First-principles data

Eu2Bi2S5 (space group P-3m1, trigonal) was studied in r2SCAN+rVV10 (remark: the magnetic order is undecided), where its max. atomic moment equals 6.76 Bohr magnetons, its magnetization equals 0.70 T, its magnitude of the spin polarisation P at the Fermi energy equals 76 % and its magnetic energy difference ΔE = E_other − E_FM (lowest-energy other order) equals 0.0 meV per magnetic atom.